First-principles data

Calculations on the gas-phase reaction Ru(thd)2(CO)2 → Ru(thd)(CO)2 + thd (thd: 2,2,6,6-tetramethyl-3,5-heptanedionato) with a collision-limit estimate on ωB97M-V//PBE0-D3(BJ) (remark: not checked against measurements) yield a log10 k∞ (s⁻¹), upper bound, 200 °C of -13.9, a log10 k∞ (s⁻¹), upper bound, 300 °C of -7.5 and a log10 k∞ (s⁻¹), upper bound, 400 °C of -3.0.

With r²SCAN+rVV10, we obtain for the etch step (*O)2(*SiCl)SiCl + HCl(g) → (*O)(*SiCl)SiCl2 + *OH (HCl breaking the Si-O back bond; O inserted in two of its back bonds) on (2×1)-reconstructed Si(100) surface with each dimer atom capped by a single Cl (computational cell spanning 1.18 nm² in the surface plane) (remark: its k-points omit Γ, so the gap may be too wide) a calculated electronic gap of the starting thin slab model, counting surface states of 1.59 eV and a calculated Eg of the thin slab with adsorbed products, surface states included of 1.66 eV.

With HSE06 (partly with r²SCAN force constants) + T-matrix and Boltzmann transport, we obtain for a vanadium dopant on a zinc site in ZnO (net charge +3 per defect, number density 1 x 10^20/cm^3, scattering by free charge carriers excluded) (remark: the same calculation in r2SCAN missed its lab check on dopants that give free carriers; the defect's scattering is probably a little low) a mean phonon-defect scattering rate τ⁻¹ at a frequency of 1.5 THz of 6.1 ns⁻¹, a mean phonon-defect scattering rate τ⁻¹ at a frequency of 2 THz of 30 ns⁻¹, a mean phonon-defect scattering rate τ⁻¹ at a frequency of 3 THz of 140 ns⁻¹ and a mean phonon-defect scattering rate τ⁻¹ at a frequency of 4 THz of 130 ns⁻¹.

Calculations on gaseous YCp2(OH) with PBE0-D3(BJ) yield a molecular dipole moment of 0.28 D, an energy of the highest occupied molecular orbital of -6.27 eV, a calculated HOMO/LUMO gap, ΔEH-L of 5.08 eV, a zero-point vibrational correction of 471.3 kJ/mol, a standard molar entropy at 298 K of 471 J/(mol K) and a harmonic frequency of the strongest IR band of 793 cm^-1.

Calculations on tricarbonyl(cycloheptatriene)molybdenum adsorbed on a full inhibitor layer of trimethoxy(propyl)silane (bound by Si(nPr)(OMe)3 → SiC5H13O2* + CH2O* + ½ H2; 2.0 per nm²) on clean molybdenum (110) surface (cell footprint 1.54 nm²) with optB88-vdW//r²SCAN+rVV10 (remark: not checked against measurements; it binds more strongly between the inhibitors) yield an energy of molecular adsorption, with negative values meaning bound of -0.94 eV.

Calculations on an In atom (bonded to 6 O; 2.60 Å from the defect) at interstitial H (charge +1; as a hydroxyl; nearest metals Zn at 2.5 Å, Zn at 2.6 Å, In at 2.6 Å, In at 2.6 Å and In at 2.8 Å) in non-crystalline In–Ga–Zn oxide with [In]:[Ga]:[Zn] = 5:1:6 with r²SCAN (remark: not checked against measurements; a learned potential made the glass; without the cell's charged background, about 0.2 eV higher per unit of positive charge; with the core hole its sign may differ) yield a ΔEB(In 1s, initial state) with respect to the pristine-film In average of -0.07 eV and an In 1s BE shift (initial state only, same atom, defective minus pristine) of 0.14 eV.

Calculations on a gallium dopant on a titanium site in rutile TiO2 in No. 136 (charge +1, spin 1, about Cs symmetry, nucleus: O with 2 Ti at 1.89 to 1.99 Å and 1 Ga at 1.97 Å, 2.77 Å from the atom with the most spin, mean of 2 alike) with DD-PBE0 on HSE06 geometries yield an isotropic ¹⁷O hyperfine constant A_iso of -2.66 MHz, an electron–nuclear dipolar coupling constant T for ¹⁷O (A∥ = A_iso + 2T) of 1.76 MHz, a nuclear quadrupole coupling constant of ¹⁷O of -2.86 MHz and a net spin within the atom's Voronoi cell of 0.037 electrons.

Calculations on the reaction TiI2* → TiI* + I* on Al-terminated γ-TiAl(110) with rev-vdW-DF2 (remark: this method puts whole depositions too far uphill) yield a surface reaction energy ΔE, each adsorbate in its own cell of 0.63 eV.